Simulation summary

TlMgI3 [Pm-3m] | r²SCAN | volume 38.3 A^3/atom
Cs2ThCl6 [Cmcm] | r2SCAN+rVV10 | computed bandgap 4.38 eV
amakinite (FeH2O2) | PBE | net spin moment 0.00 μB/atom
AgCl6CsSi [P-1] | r2SCAN+rVV10 | net spin moment 0.00 μB/atom
Bi2CsF7 [Fd-3m], ISPIN = 1 | r²SCAN | crystal density 6.03 g/cm3 | atomization energy per atom 3.82 eV/atom
Ca5I10Pb2S2 [P3m1] | r2SCAN+rVV10 | crystal density 4.65 g/cm3 | formation energy ΔEcp relative to the most competing phases 35 meV atom⁻¹ | atomization energy per atom 3.59 eV/atom
AgBaSF [P4/nmm] | HSE06 | computed minimum direct band gap 2.50 eV | crystal density 5.79 g/cm3 | formation energy ΔEcp relative to the most competing phases -10 meV atom⁻¹
Ba2ClFO [Cmme] | r2SCAN+rVV10 | bulk modulus B 28 GPa
GeS2 [I-42d] | PBE | computed bandgap 2.53 eV; vs experimental value: GeS2 (amorphous): optical gap = 3.15 eV
L10 FePd | PBE | volume 13.8 A^3/atom
K3SeTe2 [P-62m] | r2SCAN+rVV10 | formation energy -1.03 eV/atom
Be2H7La [P21] | PBEsol | volume 9.5 A^3/atom
Mg2P3SbSn2 [C2] | r2SCANh | formation energy -0.35 eV/atom
Ba7Ga2Sb6 [R3] | r²SCAN | volume 37.7 A^3/atom
CsBeIrF6 [P21/m] | r²SCAN | formation energy -2.53 eV/atom
CuInLa [P-62m] | r²SCAN | volume 23.5 A^3/atom
monoclinic fergusonite LuNbO4 | DD-r2SCANH with spin-orbit coupling | DD-r2SCANH minimum direct gap minus fundamental gap 0.11 eV
Bi4La3Pt3 [I-43d] | r²SCAN | volume 26.7 A^3/atom
Ba3CdS4 [I-43m] | PBE | crystal density 4.92 g/cm3 | formation energy ΔEcp relative to the most competing phases 139 meV atom⁻¹ | atomization energy per atom 3.96 eV/atom
AsMn2PoRb [I4mm] | r²SCAN | largest atomic magnetic moment 4.10 μ_B | saturation magnetisation μ_0M_s 0.00 T | min(E_non-FM) − EFM -330.6 meV per magnetic atom
Li4Mn5O12 [C2] | r2SCAN+U | volume 9.3 A^3/atom
InNaTe2 [I-42d] | HSE06 | net spin moment 0.00 μB/atom
CoF6Fe [P-1] | r2SCAN+U | crystal density 3.51 g/cm3 | formation energy ΔEcp relative to the most competing phases 13 meV atom⁻¹
CuLi2Mn3P3 [P-4m2] | r²SCAN | formation energy -0.63 eV/atom